Simulation summary

Calculations on one Mn atom in Ru(10-11) (substitutional site, top surface layer) with rev-vdW-DF2 yield a h_Mn above the clean-surface top atomic plane of 0.08 angstrom, a displacement Δr of Mn from its nominal lattice site of 0.11 angstrom, a d_min(Mn–Ru) of 2.64 angstrom, a Bader charge on Mn of 0.52 e, a change in the slab's magnetic moment of 2.8 Bohr magnetons and a max. host atom displacement of 0.03 angstrom.